Calculated properties

formula & symmetry & case & method & remark & result & measured \\
\hline
Ni7Ge & Fm-3m, cubic & - & r2SCAN & - & atomic volume 10.8 Å³/atom & - \\
MnCoNiAl & F-43m, cubic & - & HSE06 & - & atomic volume 12.1 Å³/atom & - \\
IrRu2 & I4/mmm, tetragonal & - & optB88-vdW & - & density of electronic states g(E) within roughly 0.2 eV on either side of the Fermi level 0.999 states/eV per atom; average Fermi velocity 5.556 10⁵ m/s & - \\
CsSnH & Ama2 & - & PET-OMAD-S (machine-learned potential) & - & atomic volume 32.3 Å³/atom & - \\
CoPd3 & P4/mmm, tetragonal & +1% isotropic strain within the (001) plane & SOGGA & - & computed E_gap 0.00 eV & - \\
NbCu2 & I4/mmm, tetragonal & lattice parameters set to NbPt2 values & HSE06 & - & wavenumber of the lowest-lying optical phonon at the Brillouin zone centre (negative if imaginary) 139.3 1/cm & - \\
BaCd2F6 & Immm & - & PET-MAD-S 1.6 (machine-learned potential) & - & E_f -3.02 eV atom⁻¹ & - \\
HfTeCl2 & R3m, rhombohedral & - & r2SCAN & - & atomic volume 22.6 Å³/atom & - \\
Ga2Al5P4Bi3 & R3m & - & PET-MAD-S 1.6 (machine-learned potential) & - & isotropic shear modulus μ (Hill approximation) 32.07 GPa; Young's modulus E in the Hill approximation 81.55 GPa; elastic constant C11 103.0 GPa; elastic constant C12 35.45 GPa; elastic constant C13 34.10 GPa; elastic constant C33 123.3 GPa & - \\
TiMoS2Te2 & P-6m2, hexagonal & - & r²SCAN+rVV10 & - & net spin moment 0.02 μB per atom & - \\
Cd2HgZnTe4 & P-4m2, tetragonal & - & LDA & doubtful: the gap is so narrow that the bands may be inverted & electron effective mass m* 0.03 m₀ & - \\
9R-zinc sulfide & - & - & HSE06 & - & computed E_gap 3.33 eV & ZnS (zinc blende, F-43m): band gap = 3.68 eV (direct, bulk) \\
SrAlGaPo4 & I222 & - & HSE06 & - & computed E_gap 0.84 eV & - \\
Cs2K2Mg4SbAs3 & I4mm, tetragonal & +1.5% equibiaxial strain in (001), other strain components zero & HSE06 & - & average nearest-neighbor distance 3.047 Å; smallest first-neighbour distance of antimony 2.909 Å; longest Sb bond length in the first coordination shell 2.909 Å & - \\
2H-chromium disulfide & - & shear strain of +5.4% between the [11-20] and [0001] directions & PET-MAD-S 1.6+D3(BJ) (machine-learned potential) & without LO-TO splitting & top zone-centre optical mode 507 1/cm & - \\
LuZrSbO6 & P312, trigonal & - & r2SCAN & - & E_f -2.89 eV atom⁻¹ & - \\
AlSb3S2Se4 & Cm & - & PBEsol & without LO-TO splitting & top zone-centre optical mode 451 1/cm & - \\
rhodium (Rh) & P6_3/mmc, hexagonal & +2% isotropic strain within the (0001) plane & optB88-vdW & - & density of electronic states g(E) within roughly 0.2 eV on either side of the Fermi level 1.539 states/eV per atom; average Fermi velocity 3.971 10⁵ m/s & - \\
Ca2Sn3O8 & C2/m, monoclinic & uniaxially strained by -1% along [010] & PBEsol & - & static k value 9.6 & - \\
CoAl5 & I4/mcm, tetragonal & - & r2SCAN & - & length of lattice vector a 6.224 Å; c lattice constant 9.474 Å; theoretical density 3.508 g/cm3; average nearest-neighbor distance 2.488 Å & - \\
LiAsSe2 & R3m & - & PBEsol & - & wavenumber of the lowest-lying optical phonon at the Brillouin zone centre (negative if imaginary) 89.53 1/cm & - \\
TiMnGa & I4mm & - & r2SCAN & - & wavenumber of the lowest-lying optical phonon at the Brillouin zone centre (negative if imaginary) 199.8 1/cm & - \\
Ca4Bi2O & I4/mmm & - & PET-OMat-S+D3(BJ) (machine-learned potential) & - & atomic volume 25.8 Å³/atom & - \\
SrBi2O4 & R-3m, rhombohedral & - & vdW-DF3-opt2 & - & atomic volume 19.4 Å³/atom & - \\
Al3AsSb2 & P63mc & - & PBEsol & - & wavenumber of the lowest-lying optical phonon at the Brillouin zone centre (negative if imaginary) 32.61 1/cm; lattice thermal conductivity (κxx + κyy + κzz)/3 at 300 K 22.98 W/mK; in-plane (⊥ c) lattice thermal conductivity at 300 K 25.99 W/mK; phonon thermal conductivity along the c-axis at 300 K 16.97 W/mK; directionally averaged lattice thermal conductivity at 300 K without isotope scattering 23.28 W/mK & - \\
NaCdSb & P6_3/mmc, hexagonal & - & r2SCAN & - & E_f -0.38 eV atom⁻¹ & - \\
Be2Zn2TeSe3 & Pm, monoclinic & +1% isotropic strain within the (100) plane & r²SCAN+SOC & - & total energy per atom referenced to zero strain 1.912 meV/atom; direction-averaged in-plane stress σip (positive for tension) 1.420 GPa & - \\
CaZn3SeTe3 & R3m, rhombohedral & +1.6% isotropic strain within the (0001) plane & LDA & - & atomic volume 29.5 Å³/atom & - \\
TiNb2CN2 & P3m1, trigonal & - & PBEsol & - & density of electronic states g(E) within roughly 0.2 eV on either side of the Fermi level 0.557 states/eV per atom; degree of spin polarisation around EF 5.37 %; isotropic shear modulus μ (Hill approximation) 154.7 GPa; Young's modulus E in the Hill approximation 394.5 GPa; elastic constant C11 533.3 GPa; elastic constant C12 185.0 GPa & - \\
SrSbS2Cl & C2/m, monoclinic & - & r²SCAN+SOC & doubtful: it includes the strain energy of another functional's geometry & E_f -1.45 eV atom⁻¹ & - \\
LiScRhAs & F-43m, cubic & - & PET-MAD-S 1.6 (machine-learned potential) & - & E_f -0.91 eV atom⁻¹ & - \\
MgHg2ZnSe4 & R3m & +2.4% uniaxial strain along [0001] & r2SCAN & - & wavenumber of the lowest-lying optical phonon at the Brillouin zone centre (negative if imaginary) 20.34 1/cm & - \\